| compound | space group | case | lab value | method | remark | result |
|---|---|---|---|---|---|---|
| Si₂CN₄ | Aea2, no. 41 | O at an interstitial site (Oᵢ) | - | r²SCAN with HSE06 band edges | a lower state may be missing; the host's gap may be too narrow | (0/2-) defect level above the top of the valence band 2.83 eV; (0/2-) defect level below the bottom of the conduction band 2.94 eV |
| Hf on S's site in free-standing monolayer 1T-HfS2 | - | - | - | rev-vdW-DF2 | such values missed their lab check | (0/-) defect level above the top of the valence band 1.36 eV; (0/-) defect level below the bottom of the conduction band -0.13 eV; defect level ε(0/-1) with respect to the vacuum level -5.16 eV; (-/2-) defect level above the top of the valence band 1.77 eV; (-/2-) defect level below the bottom of the conduction band -0.55 eV; defect level ε(-1/-2) with respect to the vacuum level -4.75 eV |
| alpha-Al₂O₃ | R3̄c, no. 167 | B atom occupying an O lattice site (B_O) | - | DFT-HSE06 | a charge may not be stable; the host's gap may be too narrow | (+/0) defect level above the top of the valence band 4.79 eV; (+/0) defect level below the bottom of the conduction band 3.32 eV; (0/-) defect level above the top of the valence band 4.90 eV; (0/-) defect level below the bottom of the conduction band 3.21 eV |
| diamond cubic Si | - | Au on a lattice site (Au_Si), spin magnetic moments of 1 and 0 μB in charge states 0 and -1, respectively | Si (Fd-3m): defect level above the valence band = 584 meV (for Au, acceptor), defect level below the conduction band = 0.55 eV (for Au, deep acceptor) | DD-r²SCAN | the spin is unsure | (0/-) defect level above the top of the valence band 0.62 eV; (0/-) defect level below the bottom of the conduction band 0.53 eV |
| chlorine substituting for sulfur in a free-standing 2H Janus WSSe single layer | - | - | - | rev-vdW-DF2 | such values missed their lab check | (+/0) defect level above the top of the valence band 1.22 eV; (+/0) defect level below the bottom of the conduction band 0.52 eV; defect level ε(+1/0) with respect to the vacuum level -4.42 eV; (0/-) defect level above the top of the valence band 1.82 eV; (0/-) defect level below the bottom of the conduction band -0.07 eV; defect level ε(0/-1) with respect to the vacuum level -3.82 eV |
| sinoite (Si₂ON₂) | - | Ti at an interstitial site (Tiᵢ) | - | DFT-HSE06 | a lower state may be missing; less sure for a partly filled d or f shell; the carriers may be the host's own; a charge may not be stable; the host's gap may be too narrow; this method missed its lab check | (2-/3-) defect level above the top of the valence band 6.26 eV; (2-/3-) defect level below the bottom of the conduction band 0.33 eV |
| Co interstitial in a-Al₂O₃ | - | averaged over the lowest-energy site in each cell | - | PBEsol on r²SCAN geometries | not checked against measurements; a learned potential made the glass | (2+/+) defect level above the top of the valence band 1.95 eV |
| N on O's site in amorphous InGaZnO4 (cooled at 270 K/ps) | - | at an O site originally bonded to Ga at 1.87 Å, Zn at 2.03 Å, Zn at 2.05 Å, In at 2.26 Å | - | DFT-r2SCAN | a learned potential made the glass; not checked against measurements, and a related check on crystals missed; one site in one model | (+/-) defect level above the top of the valence band 0.52 eV |
| wurtzite GaN | P63mc | Cr on Ga's site, in its lowest form at each charge | - | HSEsol | not checked against measurements | (+/0) defect level above the top of the valence band 2.10 eV; pressure coefficient of ε(+1/0) − EV 11 meV/GPa; pressure coefficient of EC − ε(+1/0) 25 meV/GPa |
| vacant O site in freestanding monolayer SnO | - | - | - | rev-vdW-DF2 | such values missed their lab check | (+/0) defect level above the top of the valence band 1.03 eV; (+/0) defect level below the bottom of the conduction band 2.02 eV; defect level ε(+1/0) with respect to the vacuum level -4.55 eV; (0/-) defect level above the top of the valence band 2.83 eV; (0/-) defect level below the bottom of the conduction band 0.21 eV; defect level ε(0/-1) with respect to the vacuum level -2.75 eV |
| wurtzite AlN | P6₃mc, no. 186 | Si atom occupying a N lattice site (Si_N), spin magnetic moments of 1 and 0 μB in charge states 0 and -1, respectively | - | HISS | this method missed its lab check | (0/-) defect level above the top of the valence band 3.42 eV; (0/-) defect level below the bottom of the conduction band 3.20 eV |
| zinc-blende ZnTe | - | Sn atom occupying a Zn lattice site (Sn_Zn) | - | r²SCAN+rVV10 with HSE06 band edges | spin-orbit coupling matters here, and is left out | (2+/+) defect level above the top of the valence band 0.64 eV; (2+/+) defect level below the bottom of the conduction band 1.69 eV; (+/0) defect level above the top of the valence band 1.05 eV; (+/0) defect level below the bottom of the conduction band 1.28 eV |
| wurtzite ZnO | P6₃mc, no. 186 | Au atom occupying a Zn lattice site (Au_Zn) | ZnO (P63mc): defect level above the valence band = 0.45 eV (for Au, acceptor, on Zn site) | G0W0@r²SCAN + r²SCAN relaxation energies | spin-orbit coupling matters here, and is left out; less sure for a partly filled d or f shell; the host's gap may be too narrow; not converged with the cell's size; not checked against measurements | (0/-) defect level above the top of the valence band 1.76 eV |
| 2H-WSe₂ | P6₃/mmc, no. 194 | Be atom occupying a W lattice site (Be_W) | - | DFT-HSE06 | a lower state may be missing | (0/-) defect level above the top of the valence band 0.47 eV; (0/-) defect level below the bottom of the conduction band 1.05 eV; (-/2-) defect level above the top of the valence band 1.01 eV; (-/2-) defect level below the bottom of the conduction band 0.51 eV |
| LiNbO3-type LiTaO₃ | - | Zr atom occupying a Ta lattice site (Zr_Ta) | - | r²SCAN with HSE06 band edges + a polaron self-interaction correction | less sure for a partly filled d or f shell; the host's gap is unsure; this method missed its lab check | (3+/0) defect level above the top of the valence band 0.94 eV; (3+/0) defect level below the bottom of the conduction band 4.49 eV; (0/-) defect level above the top of the valence band 1.04 eV; (0/-) defect level below the bottom of the conduction band 4.40 eV |
| beta-Ga₂O₃ | C2/m, no. 12 | Cd atom occupying a Ga lattice site (Cd_Ga), Wyckoff letter i, multiplicity 4, bonded to 6 O, mean bond length 2.00 Å | - | DFT-HSE06 | may be too shallow; the host's gap may be too narrow; not checked against measurements | (0/-) defect level above the top of the valence band 0.96 eV; (0/-) defect level below the bottom of the conduction band 3.26 eV |
| zinc-blende GaSb | F4̄3m, no. 216 | Cl at an interstitial site (Clᵢ) | - | DD-RSH-CAM | an unsure finite-size correction; a lower state may be missing; not converged with the cell's size; spin-orbit coupling matters here, and is left out; this method missed its lab check | (+/-) defect level above the top of the valence band 0.40 eV; (+/-) defect level below the bottom of the conduction band 0.61 eV |
| CaF₂ | Fm3̄m, no. 225 | S atom occupying a F lattice site (S_F) | - | G0W0@r²SCAN + r²SCAN relaxation energies | an unsure finite-size correction; a charge may not be stable; the host's gap may be too narrow; not converged with the cell's size; not checked against measurements | (3+/2+) defect level above the top of the valence band 3.77 eV |
| Ru interstitial in a-LaAlO₃ | - | averaged over the lowest-energy site in each cell | - | DFT-r2SCAN | not checked against measurements; a learned potential made the glass | (4+/3+) defect level above the top of the valence band 0.87 eV; (3+/2+) defect level above the top of the valence band 1.52 eV; (2+/+) defect level above the top of the valence band 2.19 eV; (+/0) defect level above the top of the valence band 2.76 eV; (0/-) defect level above the top of the valence band 3.21 eV |
| cubic Y₂O₃ | Ia3̄, no. 206 | Ag atom occupying an Y lattice site (Ag_Y), Wyckoff 8a site, 6-fold coordinated by O, mean neighbour distance 2.28 Å | - | G0W0@r²SCAN + r²SCAN relaxation energies | less sure for a partly filled d or f shell; the host's gap may be too narrow; not converged with the cell's size; not checked against measurements | (2+/+) defect level above the top of the valence band 0.87 eV; (-/2-) defect level above the top of the valence band 2.65 eV |
| NH on P's site in free-standing monolayer phosphorene | - | - | - | DFT-HSE06 | a charge is only barely stable; such values missed their lab check | (+/0) defect level above the top of the valence band 0.02 eV; (+/0) defect level below the bottom of the conduction band 1.57 eV; defect level ε(+1/0) with respect to the vacuum level -5.43 eV |
| Na_B defect in a freestanding h-BN monolayer | - | - | - | dielectric-dependent range-separated hybrid r²SCAN | such values missed their lab check | (+/0) defect level above the top of the valence band 1.29 eV; defect level ε(+1/0) with respect to the vacuum level -6.55 eV; (0/-) defect level above the top of the valence band 4.59 eV; defect level ε(0/-1) with respect to the vacuum level -3.25 eV; (-/2-) defect level above the top of the valence band 6.76 eV; defect level ε(-1/-2) with respect to the vacuum level -1.08 eV |
| HfZrO₄ | Pc, no. 7 | vacancy on the Zr sublattice (V_Zr), total spin moment of 0 μB in the -2 charge state and 1 μB in the -3 charge state, with a metastable structure in the -3 charge state | - | HISS | one charge is never the lowest (negative U); this method missed its lab check | (2-/3-) defect level above the top of the valence band 2.66 eV; (2-/3-) defect level below the bottom of the conduction band 3.83 eV |
| rhombohedral Bi₂Te₃ | R3̄m, no. 166 | Cr atom occupying a Bi lattice site (Cr_Bi) | - | DD-RSH-CAM | spin-orbit coupling matters here, and is left out; less sure for a partly filled d or f shell; this method missed its lab check | (0/-) defect level above the top of the valence band 0.15 eV; (0/-) defect level below the bottom of the conduction band 0.55 eV |